Computed values

Pt₂CuAu (C2/m)
functional: DFT-r2SCAN
ε″ (interband, 3 eV): 10
ε″ (interband, 5 eV): 5.3

CsSrGaF₆ (P312)
functional: DFT-r2SCAN
m_h (∥ ab): 11 m_0
hole effective mass along the c axis: 7.4 m_0

NaSm3GeS7 (P63)
functional: DFT-r2SCAN
G-modulus: 35.2 GPa
Young's modulus (Y): 90.1 GPa
Poisson's ratio σ: 0.28
mass per unit volume: 4.94 g/cm³
modulus of hydrostatic compression: 67.8 GPa
A_U: 0.59
expt.: density 5.162 g/cm³ (hexagonal, single crystal, 100 K, calculated from X-ray cell)

Hf₂ZrPt₄Sb₄ (I4̄2m)
functional: DFT-r2SCAN
G-modulus: 53.5 GPa
Young's modulus (Y): 141 GPa
Poisson's ratio σ: 0.31
mass per unit volume: 11.2 g/cm³
modulus of hydrostatic compression: 126 GPa
A_U: 0.16